a (10-10)-oriented ZrS surface [#194] (11.6 Å thick film) was studied in WC, where its mean density of states in a window of roughly ±0.2 eV centred on E_F equals 0.531 states/eV per atom.

Within PW91, a (010)-oriented TiZrSi2 surface [#11] (7.4 Å thick film) is found to have a mean density of states in a window of roughly ±0.2 eV centred on E_F of 0.601 states/eV per atom.

Within WC, a (100)-oriented Cu6Ni surface [#12] (8.4 Å thick film) is found to have a mean density of states in a window of roughly ±0.2 eV centred on E_F of 0.447 states/eV per atom.

Within DFT-PBE, NiFeSi4 [#166] is found to have a mean density of states in a window of roughly ±0.2 eV centred on E_F of 0.431 states/eV per atom.

A film with its surfaces parallel to the (0001) planes of NiIr2 (t_film ≈ 13 Å, surface ∥ parent {111}_cubic) was studied in DFT-r2SCAN, where its mean density of states in a window of roughly ±0.2 eV centred on E_F equals 0.982 states/eV per atom, its electron spin polarization in an energy window around E_F equals 11.77 % and its largest on-site spin moment equals 0.905 μB.

Within DFT-PBE, a (111) film of AlCu3 (about 8 Å thick, with Sb for the outermost Al) (remark: doubtful) is found to have a mean density of states in a window of roughly ±0.2 eV centred on E_F of 0.296 states/eV per atom.

Within DFT-PBEsol, a (001)-oriented bcc Mo surface (9.4 Å thick film) is found to have a mean density of states in a window of roughly ±0.2 eV centred on E_F of 0.960 states/eV per atom.

The (110) surface of InTe [Fm-3m] (13.1 Å film) was studied in DFT-PBEsol (remark: doubtful), where its mean density of states in a window of roughly ±0.2 eV centred on E_F equals 0.488 states/eV per atom.